formula; space group; case; method; remark; result
(0 1 0) CdHg2Zn2Se5 surface; Imm2; 8.3 Å thick layer; DFT (r2SCAN); -; E_vac − E_CBM 4.45 eV
CsLi2Br3; P-4m2; Se(Br) center (4-fold site), substitution level 1/24; hybrid DFT (HSE06); -; "lattice parameter a 4.287 angstrom; c-axis length 9.932 angstrom; doped-site bond distance d_avg, averaged over the 4 nearest neighbours 2.591 angstrom; ΔV/V (per-atom volumes) 0.231 %"
NaBeP; P4/nmm; (100) surface, 9.4 Å film; hybrid DFT (HSE06); -; "nearest-neighbor distance averaged over all atoms 2.395 angstrom; slab thickness d between the centres of the outermost atoms 7.874 angstrom; shortest interatomic contact 2.120 angstrom"
CaW2B6; Immm; -; BEEF-vdW; -; electronic density of states near the Fermi level (within about 0.4 eV) 0.277 states/eV per atom
La2Ni3Pd4; Fmmm; -; DFT (r2SCAN); -; cell volume per atom 17.0 Å³ per atom
(1 0 0) FrCuO2 surface; Cmcm; 11.0 Å thick layer; r2SCAN+D4; -; E_vac − E_CBM 2.51 eV
TaWGe; P-62m; -; DFT (r2SCAN); -; cell volume per atom 16.0 Å³ per atom
LaMn3Ge2; P63/mmc; -; DFT (r2SCAN); -; magnetic moment 1.80 μ_B/atom
Ta2Pd4Au3; C2/m; -; MS1; doubtful: it includes the strain energy of another functional's geometry; enthalpy of formation -0.41 eV atom⁻¹
(1 0 0) Ta3WMo2 surface; Cmmm; 9.2 Å thick layer; hybrid DFT (HSE06); doubtful: it includes the strain energy of another functional's geometry; E_surf 2.85 J/m^2
BaBiLiSSe2; Cmcm; -; PET-OMAD-S+D3(BJ) (machine-learned potential); -; enthalpy of formation -1.29 eV atom⁻¹
CdAl4As2P2S; Pm; -; r2SCAN+D4; -; "hole eff. mass (directional harmonic avg.) 0.384 m_e; median photon energy of the optical transitions 5.232 eV"
(1 0 0) VHfTaO6 surface; P4_2nm; 7.1 Å thick layer; hybrid DFT (HSE06); -; "nearest-neighbor distance averaged over all atoms 1.919 angstrom; slab thickness d between the centres of the outermost atoms 6.767 angstrom; shortest interatomic contact 1.824 angstrom"
famatinite Cu3SbS4; I-42m; Sn(S) center, dopant: Sn, 25%; v2-sregTM; -; electronic density of states near the Fermi level (within about 0.4 eV) 0.355 states/eV per atom
TlSe-type InGaTe2; I4/mcm; Ni(Ga) center, substitution level 1/8; DFT-PBEsol; doubtful: the moment doesn't fit the electron count, so bands are partly filled on this k-mesh; theoretical energy gap between occupied and unoccupied states 0.000 eV
Zr3Au3Cu2; P-62m; -; hybrid DFT (HSE06); -; electronic density of states near the Fermi level (within about 0.2 eV) 0.763 states/eV per atom
Ba5Co5O14; P-3m1; S(O) center (site 1 of 3), substitution level 1/14; WC; -; theoretical energy gap between occupied and unoccupied states 0.000 eV
La2ScAg; P4mm; neutral V(Ag) center, 32-atom host supercell, chemical potentials taken from the elemental phases; DFT (r2SCAN); -; defect formation energy 1.23 eV
zinc-blende LiBr; -; Se(Br) center, substitution level 1/27; DD-r2SCANH; -; "theoretical energy gap between occupied and unoccupied states 3.629 eV; total spin magnetic moment of the cell 1 μB; highest spin moment of any atom 0.516 μB"
CaFe2Al3; Cmcm; neutral Al vacancy (7-fold site), 24-atom cell; SOGGA; -; "electronic density of states near the Fermi level (within about 0.4 eV) 0.787 states/eV per atom; spin polarisation near the Fermi level -30.12 %; total spin magnetic moment of the cell 12.63 μB; highest spin moment of any atom 1.955 μB"
LiInSi2O6 clinopyroxene; -; -; hybrid DFT (HSE06); -; theoretical min. direct gap 5.816 eV
(1 0 0) Al2BAs3 surface; I-4m2; 7.5 Å thick layer; DFT (r2SCAN); -; IP 5.05 eV
ZrTiGe4; F222; -; DFT-PBEsol; -; electronic density of states near the Fermi level (within about 0.4 eV) 0.364 states/eV per atom
Ti7PtC5; Cm; dopants on nearby sites; GFN1-xTB (tight binding); doubtful: it includes the strain energy of another functional's geometry; defect–defect interaction energy (negative if attractive) 1.653 eV